Computed values

HSE06 run on threefold-coordinated C atom with one dangling bond and three Si neighbours, near the interface between SiO2 and the polar (0001) and (000-1) faces of 4H-SiC (model no. 2), distance from interface 2 1.0 Å, within 4H-SiC, (000-1) C-face in contact with SiO2 (remark: one site in one model; one charge is only metastable; this method failed its lab check) finished: +1/0 trap level above the valence band edge of 4H-SiC = -0.26 eV, energy of the 4H-SiC CBM above the +1/0 transition level = 3.40 eV, thermodynamic transition level ε(+1/0) relative to the valence band maximum of amorphous SiO2 = 2.46 eV, separation between the amorphous SiO2 conduction-band edge and the +1/0 trap level, EC − Et = 5.01 eV